Crystal & Case & Functional & Remark & Bader charge of the reacting O atom at the transition state [e] & Bader charge of the reacting Si atom at the transition state [e] & Bader charge of the reacting C atom at the transition state [e] & Bader charge of the reacting F atom at the transition state [e] \\
\hline
amorphous SiO2 slab carrying 4.1 F atoms per nm² of surface & etch step (*O)SiF3 + COF2(g) → *OCOF + SiF4(g) (COF2 breaking the last Si-O back bond; once the site has reacted with 2 HF), Si center with bond distances of 1.56, 1.57 and 1.57 Å to F and 1.60 Å to O before reaction, 1.60 Å bond cleaved, 1.45 nm² simulation cell & r2SCAN+rVV10 & one patch of a glass that a learned potential made; one site of one small amorphous model; the surface is metastable, as it has a lower form; charges from the smooth valence density & -1.43 & 3.30 & 2.26 & -0.67 \\